transition-state theory on ωB97M-V//r²SCAN+rVV10 run on β-Si3N4(0001) with 6.0 surface NH2 and 6.0 surface NH species per square nanometre, reaction N-H* + RuCp2 → N-Ru(C5H5)* + CpH (first ligand exchange), 1.50 nm² cell (remark: r2SCAN+rVV10 missed its lab check on barriers; the products lie above the transition state) finished: log₁₀ of the first-order rate constant for reaction from the adsorbed state, in s⁻¹, at 100 °C = -26.9, log₁₀ of the first-order rate constant for reaction from the adsorbed state, in s⁻¹, at 200 °C = -18.5, log₁₀ of the first-order rate constant for reaction from the adsorbed state, in s⁻¹, at 300 °C = -13.1, log₁₀ of the first-order rate constant for reaction from the adsorbed state, in s⁻¹, at 400 °C = -9.2
rev-vdW-DF2//r²SCAN+rVV10 run on adsorbate-free Si(100) reconstructed p(2×2) with buckled dimers, reaction Ti(NMe2)4 → Ti(NMe2)3* + NMe2* (dissociative adsorption), 1.18 nm² cell (remark: not checked against measurements) finished: E_ads of the unreacted molecule (negative = bound) = -3.06 eV, energy of reaction, from isolated reactants to product = -3.39 eV, best-site reaction energy, separated reactants to product (best of the sites found) = -3.50 eV
transition-state theory on rev-vdW-DF2//r²SCAN+rVV10 run on amorphous HfO2 surface with an OH density of 6.7 nm⁻², reaction O-H* + Hf(MeCp)2Me(OMe) → O-Hf(MeCp)2Me* + MeOH (Hf(MeCp)2Me(OMe) = methoxo(methyl)bis(methylcyclopentadienyl)hafnium), 1.19 nm² cell, gas at 10 Pa (remark: this method missed its lab check on sticking probabilities; a lower path may exist; one patch of a glass that a learned potential made) finished: log10 of the net turnover frequency in s⁻¹ at 150 °C, neglecting competing reactions = 0.2, log10 of the net turnover frequency in s⁻¹ at 250 °C, neglecting competing reactions = -0.4, log10 of the net turnover frequency in s⁻¹ at 350 °C, neglecting competing reactions = -0.9, log10 of the net turnover frequency in s⁻¹ at 450 °C, neglecting competing reactions = -1.3
HSE06 on r²SCAN geometries run on low-density amorphous InGaZnO4 (4.75 g/cm³), O atom (bonded to 2 In and 1 Ga; to 2 In and 2 Ga without the defect; 2.81 Å from the defect) at an O vacancy (charge +2; the missing O was bonded to 1 In, 1 Ga and 1 Zn; nearest metals In at 2.4 Å, Zn at 2.5 Å, Ga at 3.0 Å, Ga at 3.4 Å and Zn at 3.8 Å) (remark: such values missed their lab check; a learned potential made the glass; includes a lasting rearrangement of the glass) finished: ¹⁷O NMR quadrupolar coupling parameter C_Q = 4.48 MHz
r²SCAN run on amorphous In-Ga-Zn oxide (In:Ga:Zn = 2:2:1), In atom (bonded to 6 O; 2.59 Å from the defect) at interstitial H (charge -1; as a hydroxyl; nearest metals In at 2.6 Å, In at 2.6 Å, In at 2.7 Å, Ga at 2.8 Å and In at 2.8 Å) (remark: not checked against measurements; a learned potential made the glass; it may ionize in a larger cell; metals trap two of the electrons, and in HSE06 such forms are almost never as stable as charge +1; without the cell's charged background, about 0.2 eV higher per unit of positive charge; with the core hole its sign may differ) finished: initial-state In 1s binding energy relative to the average for indium in the defect-free film = 0.10 eV, initial-state ΔBE(In 1s) vs. the same atom without the defect = -0.22 eV
HSE run on 3C-SiC (space group F-43m, No. 216), vacancy on the Si sublattice, 3C polytype, charge -1, spin 3/2, about Td symmetry, nucleus: Si with 4 C at 1.89 Å, 3.46 Å from the atom with the most spin, mean of 12 alike finished: Voronoi spin population of the atom = -0.001 electrons
DD-r²SCAN run on wurtzite GaN (space group P63mc), Pd on Ga's site, net spin 2 μB at charge -1 and 1 μB at charge -2 finished: (−1/−2) CTL above the VBM = 3.26 eV, (−1/−2) CTL below the CBM = 0.43 eV
rev-vdW-DF2//r²SCAN+rVV10 run on bare C54-TiSi2(001), full inhibitor layer of aniline (bound by aniline → C6H6N* + H*), 1.57 nm² cell, 4.5 molecules per nm² (remark: r2SCAN+rVV10 missed its lab check on layers' densities and losses; the full layer is bonded otherwise than a lone molecule; the slab has a lower form) finished: average reaction energy per molecule = -1.33 eV, reaction energy for re-adsorption of the most weakly bound molecule = -0.93 eV